Computed values

At the r²SCAN+U+rVV10 level, sodium manganese dioxide (NaMnO<sub>2</sub>) (space group Cmc2<sub>1</sub>) shows a computed direct band gap of 2.08 eV.
At the r²SCAN+U level, terbium chromate(V) (TbCrO<sub>4</sub>) (space group P2<sub>1</sub>/c) (remark: 4f moments left out) shows a net magnetic moment μ of 0.2 Bohr magnetons per atom.